First-principles data

We ran ωB97M-V/SMD//B3LYP-D4 with no outer waters and a literature proton hydration energy on the aqueous half-reaction [MnO3(OH)] + e⁻ ⇌ [MnO3(OH)]⁻ (remark: this method missed its lab check; the method's mean absolute error on like measurements is 0.49 V) and found that its standard reduction potential E° versus the standard hydrogen electrode is 2.16 V. When butanal adsorbed on Ru(0001), with a quarter layer of O in hcp hollows (2×2) (coverage 0.99 per nm², intact) is calculated with vdW-DF2 (remark: not checked against measurements), the adsorbate binding energy E<sub>b</sub> (more negative = stronger binding) is -0.37 eV. When Au adatom on a free-standing 1H-MoS<sub>2</sub> monolayer with a V_S2 column vacancy (top and bottom S of the same column missing) (where it lands) is calculated with r2SCAN+rVV10, the net atomic charge of Au from Bader analysis is -0.18 e, the Hirshfeld atomic spin moment, Au is 0.03 μ_B, the M<sub>tot</sub> is 1 μ_B and the minimum Au–Mo separation is 2.71 Å. When gaseous AlS (name: aluminium monosulfide) is calculated with ωB97M-V//ωB97X-D3(BJ), the energy change on structural relaxation of the cation after vertical ionization is -0.20 eV and the ΔE for anion relaxation from the neutral equilibrium structure is -0.05 eV. We ran RPBE//rev-vdW-DF2 on cyclic surface species [CH<sub>2</sub>CH<sub>2</sub>CH<sub>2</sub>CHCHCH] on the Si termination of Mo<sub>3</sub>Si(110) (remark: the same calculation in rev-vdW-DF2 missed its lab check) and found that its formation energy relative to CH<sub>4</sub>(g) and H<sub>2</sub>(g) is 6.56 eV. When antipolar orthorhombic (Pbca) HfO<sub>2</sub> doped with 3.12 cat.% Ca, charge-compensated by oxygen vacancies on 1.56% of the O sites (clamped to the polar phase's (111) plane at +1% biaxial strain, in its own lowest orientation, one quasi-random Hf31CaO63 cell) is calculated with LDA (remark: not checked against measurements), the theoretical band-gap energy (counting any defect levels) is 3.76 eV. When the reaction O-[C3H9Si]* + Hf(NMe2)4 → O-Hf(NMe2)3* + [C3H9Si]NMe2 (Hf(NMe2)4 = tetrakis(dimethylamido)hafnium) at a full inhibitor layer of (dimethylamino)trimethylsilane (bound by SiMe3(NMe2) + H* → SiC3H9* + C2H7N; 2.5 per nm²) on a-HfO<sub>2</sub> slab with 6.7 surface OH per nm² (1.19 nm² cell) is calculated with HSE06-D3(BJ)//r2SCAN+rVV10 (remark: not checked against measurements; an unconfirmed saddle; one patch of a glass that a learned potential made; other bonds change too), the transition-state energy relative to the separated reactants is 0.96 eV and the transition-state energy relative to the adsorbed state is 2.02 eV. We ran LAK on r2SCAN geometries on a Ga atom (neighbours O at 1.85, 1.86 and 1.90 Å; nearest metal In at 3.03 Å; 1.81 Å from the defect) with the most spin in its sphere at an O vacancy (charge +1; the missing O was bonded to 2 In, 1 Ga and 1 Zn; nearest metals Ga at 1.8 Å, In at 2.2 Å, In at 2.6 Å, Zn at 2.7 Å and Ga at 3.7 Å) in amorphous In-Ga-Zn oxide (In:Ga:Zn = 3:1:2) (remark: not checked against measurements; a learned potential made the glass; it may ionize in a larger cell; the isotropic part lacks core polarization; this form is never the stable one in HSE06) and found that its ⁶⁹Ga isotropic hyperfine coupling constant is 2732 MHz, its smallest-magnitude principal value of the ⁶⁹Ga hyperfine tensor is 2658 MHz, its intermediate-magnitude principal value of the ⁶⁹Ga hyperfine tensor is 2658 MHz and its principal ⁶⁹Ga HFCC (largest in magnitude) is 2880 MHz. When the reaction Al(dmae)2* + F* → Al vacancy + AlF(dmae)2(g) (dmae = 2-dimethylaminoethoxide) at a top Al atom (originally bonded to 3 O and 3 F) on fluorinated α-Al<sub>2</sub>O<sub>3</sub> (0001) surface with an F coverage of 15.3 nm⁻² (1.37 nm² cell) is calculated with ωB97M-V//r2SCAN+rVV10 (remark: not checked against measurements; a state may be metastable), the energy cost of releasing the etch product from the surface into the gas phase is 3.26 eV. When Al on Si's site in alpha-Si3N4 (P31c) (on the 6c site with 4 N neighbours at a mean 1.73 Å, with the pure elements as reservoirs) is calculated with rev-vdW-DF2 with HSE06 band edges (remark: not checked against measurements), the formation energy (E<sub>F</sub> = E<sub>g</sub>/2) is -0.55 eV and the defect charge state q (E<sub>F</sub> at midgap) is -1 e. When the gas-phase ion-pair formation e⁻ + Ti(OEt)3 → Ti(OEt)2⁺ + OEt⁻ + e⁻ is calculated with ωB97M-V//ωB97X-D3(BJ) (remark: not checked against measurements), the thermochemical onset at 0 K is 9.22 eV. When SiBr on the silicon-terminated (021) surface of C49-phase TiSi<sub>2</sub> (lattice parameters a < c < b) is calculated with r2SCAN+rVV10//rev-vdW-DF2 (remark: the same calculation in rev-vdW-DF2 missed its lab check), the formation energy E<sub>f</sub> with respect to gaseous SiH<sub>4</sub>, HBr and H<sub>2</sub> is -1.63 eV. We ran HSE06 on HfO<sub>2</sub> in the polar orthorhombic Pca2_1 structure with Al replacing 12.5% and Ti replacing 6.25% of the cations, charge-balanced by vacancies on 3.12% of the O sites (stress-free, one quasi-random Hf26Al4Ti2O62 cell) (remark: the polar phase is strongly distorted) and found that its average clamped static dielectric constant is 30.3, its long-axis (a) static dielectric constant, strain-clamped is 19.6, its ε<sub>b</sub> at fixed strain (static) is 29.7 and its low-frequency dielectric constant along [001], the polar axis, at constant strain is 41.7. When Au<sub>3</sub>In<sub>2</sub> (P-3m1, no. 164) (r2SCAN structure) is calculated with r2SCAN + spin-orbit coupling (remark: the lattice has imaginary phonons at 295 K in one or more functionals), the areal ballistic conductance for transport normal to the (0001) plane is 0.477 ×10¹⁵ S/m², the areal ballistic conductance for transport normal to the (10-10) plane is 0.590 ×10¹⁵ S/m², the areal ballistic conductance for transport normal to the (11-20) plane is 0.574 ×10¹⁵ S/m² and the areal ballistic conductance for transport normal to the (10-11) plane is 0.576 ×10¹⁵ S/m². We ran r2SCAN+rVV10//rev-vdW-DF2 on Ru(Me-amd)(CO)2 adsorbed on Ru/Si-terminated CsCl-type RuSi(110) (Me-amd: N,N'-dimethylacetamidinate) (remark: the same calculation in rev-vdW-DF2 missed its lab check) and found that its formation energy E<sub>f</sub> with respect to solid ruthenium and gaseous CH<sub>4</sub>, NH<sub>3</sub>, H<sub>2</sub>O and H<sub>2</sub> is 6.97 eV. We ran scalar-relativistic r2SCAN on a two-atom system of uncharged Kr and Rh in free space (lowest electronic state found, positive if the Rh end is positive) and found that its electric dipole moment μ(r = 0.3 Å) is -2.49 D, its electric dipole moment μ(r = 0.35 Å) is 5.00 D, its electric dipole moment μ(r = 0.4 Å) is -0.12 D, its electric dipole moment μ(r = 0.45 Å) is 1.95 D, its electric dipole moment μ(r = 0.5 Å) is 0.63 D and its electric dipole moment μ(r = 0.6 Å) is 0.44 D.